{"compound": "Zr2CoPtCu2In2", "space_group": "P-4m2", "method": "MACE-MPA-0 (machine-learned potential)", "bulk modulus B0 [GPa]": 131}